{"formula": "Ir₇CoFe₄", "sg": "Cmmm", "xc": "PET-OMat-S (machine-learned potential)", "remark": "not the ground state", "bulk modulus [GPa]": 154}
{"formula": "GaRu₂V₂", "sg": "Cmcm", "xc": "PET-MAD-S 1.6 (machine-learned potential)", "remark": "without LO-TO splitting", "highest zone-center phonon frequency [cm⁻¹]": 314}
{"formula": "Co₉NbTa₂", "sg": "R3̄m", "case": "(0001)-oriented surface, 18.5 Å film", "xc": "PBEsol", "net magnetic moment [μB per atom]": 0.2}
{"formula": "Au5In2", "sg": "C2/c", "xc": "r²SCAN", "density of states within about 0.4 eV of the Fermi level [states/eV per atom]": 0.267}